First-principles data

[r2SCAN+rVV10] Cu2MgGeSe4 (space group I-4, tetragonal): bulk modulus = 65 GPa